Simulation summary

Within r²SCAN shifted to the HSE06 gap, orthorhombic RbSi2BO6 [#19] is found to have a refractive index at long wavelengths of 1.56, an electronic permittivity of 2.44, a refractive index at 589 nm of 1.57, a birefringence at long wavelengths of 0.001, a birefringence at 589 nm of 0.001 and a Abbe number of 91. Within DFT (r2SCAN), monoclinic SrPtAs2 [#10] is found to have a mean Bader charge (Sr) of 1.45 e, a mean Bader charge (Pt) of -0.67 e and a mean Bader charge (As) of -0.39 e. Within DFT (r2SCAN), monoclinic GaTaO4 [#12] is found to have a quadrupole coupling size (Ta) of 549 MHz and a highest NQR line (Ta) of 107 MHz. Within r²SCAN+U+rVV10, Fe2SnBr6Cl2 [P-3] is found to have a field gradient Vzz (Fe) of -4.92 ×10²¹ V/m², a field gradient's asymmetry (Fe) of 0.00, a field gradient Vzz (Sn) of -0.45 ×10²¹ V/m², a field gradient's asymmetry (Sn) of 0.00, a field gradient Vzz (Br) of 23.2 ×10²¹ V/m² and a field gradient's asymmetry (Br) of 0.68. triclinic C2H7N11 [#2] was studied in r²SCAN + spin-orbit coupling, where its r2SCAN gap with the coupling equals 3.74 eV. Within DFT (r2SCAN), monoclinic Bi3In5S12 [#12] is found to have an elastic constant (C11) of 60.8 GPa, an elastic constant (C12) of 24.5 GPa, an elastic constant (C13) of 29.4 GPa, an elastic constant (C22) of 107 GPa, an elastic constant (C23) of 34.8 GPa and an elastic constant (C33) of 82.1 GPa. Within r²SCAN+U, orthorhombic NiFeSnO4 [#74] is found to have a nearest neighbours (Fe–O) of 1.98 Å, a nearest neighbours (Sn–O) of 2.04 Å and a nearest neighbours (Ni–O) of 2.08 Å. Within DFT (r2SCAN), orthorhombic Ba4InIrO8 [#65] is found to have a shear modulus of 48.5 GPa, a Young's modulus of 126 GPa, a Poisson ratio of 0.30, a density of 7.13 g/cm³, a hydrostatic bulk modulus of 104 GPa and a universal anisotropy index of 0.27. Within r²SCAN+rVV10, monoclinic RbSnSbSe3 [#11] is found to have a nearest neighbours (Sn–Se) of 2.67 Å, a nearest neighbours (Sb–Se) of 2.72 Å and a nearest neighbours (Rb–Se) of 3.45 Å. Within DFT (r2SCAN), trigonal Rh2Ir2Cu [#164] is found to have an elastic constant (C11) of 505 GPa, an elastic constant (C12) of 180 GPa, an elastic constant (C13) of 171 GPa, an elastic constant (C33) of 470 GPa, an elastic constant (C44) of 93.9 GPa and an elastic constant (C14) of -13.7 GPa. Within r²SCAN+rVV10, rhombohedral ordered YTe0.5Se0.5 [#160] is found to have an electrons per atom (filled shells, Y 4d) of 2.2, an electrons per atom (filled shells, Te 5s) of 1.6, a band centre from the Fermi level (filled shells, Te 5s) of -12.61 eV, an electrons per atom (filled shells, Te 5p) of 4.5, a band centre from the Fermi level (filled shells, Te 5p) of -4.20 eV and an electrons per atom (filled shells, Se 4p) of 4.5. Within DFT (r2SCAN), K3Co(CN)6 [P21/c] is found to have an elastic constant (C46) of -1.2 GPa.